First-principles data

Mg<sub>3</sub>GaN<sub>3</sub> (P6<sub>3</sub>/mmc) | HSE06 | volume: 13.8 Å³ per atom